[r²SCAN] Au5 Rh3 Ta4 (space group Cm, #8): mean bond length at the Rh site for 12-fold coordination = 2.856 Å, mean bond length at the Au site for 12-fold coordination = 2.865 Å